DFT results

Y2C2Te (space group C2/m); r2SCAN+rVV10; K$_0$: 82 GPa
Ru4ZnGeSi3 (space group Cmcm); DFT-r2SCAN; K$_0$: 213 GPa
DyYGaAlO$_6$ (space group P-1); DFT-r2SCAN; K$_0$: 208 GPa
BaSrAlTaO6 (space group P63/mmc); DFT-r2SCAN; K$_0$: 167 GPa
TiRhGe (space group Pnma); DFT-r2SCAN; K$_0$: 183 GPa
Cd$_{30}$SnSe$_{22}$S$_{10}$ (space group Cm); r2SCAN+rVV10; K$_0$: 51 GPa
Fe$_2$CoAu (space group P4/nmm); DFT-r2SCAN; K$_0$: 170 GPa
MgTaON (space group P63mc); DFT-r2SCAN; K$_0$: 240 GPa
W$_{10}$Ga$_2$C$_9$ (space group P-6m2); DFT-r2SCAN; K$_0$: 327 GPa
SrCe6O12 (space group R-3); DFT-r2SCAN; K$_0$: 139 GPa
GdLu2H3O3 (space group Pnma); DFT-r2SCAN; K$_0$: 131 GPa
Ca2Ta2O7 (space group Fd-3m); DFT-r2SCAN; K$_0$: 164 GPa
CaMg2Cd6 (space group Immm); r2SCAN+rVV10; K$_0$: 47 GPa
Ti2AuN (space group P63/mmc); DFT-r2SCAN; K$_0$: 191 GPa
zinc-blende GaAs (space group F-43m); DFT-r2SCAN; K$_0$: 72 GPa [observed: bulk modulus = 75.3 GPa (293 K)]
Ta2FeNiGe2 (space group I-42d); DFT-r2SCAN; K$_0$: 199 GPa
Li$_4$Ho$_3$ScTe$_8$ (space group R-3m); r2SCAN+rVV10; K$_0$: 38 GPa
Mo$_3$Pt$_3$C (space group C2/m); DFT-r2SCAN; K$_0$: 282 GPa
NaY$_2$S$_3$ (space group P6$_3$/mmc); DFT-r2SCAN; K$_0$: 60 GPa
Zn2SiO4 (space group R-3); r2SCAN+rVV10; K$_0$: 139 GPa
Zr$_4$P$_2$Te$_3$ (space group P-3m1); r2SCAN+rVV10; K$_0$: 55 GPa
ordered TaGa$_{2.5}$Al$_{0.5}$ (space group P-4m2); r2SCAN+rVV10; K$_0$: 149 GPa
Hf2Ta2C3 (space group C2/m); DFT-PBEsol; K$_0$: 233 GPa
Cs5Rb10Cu15SbO4(AsO4)9 (space group Cm); DFT-r2SCAN; K$_0$: 25 GPa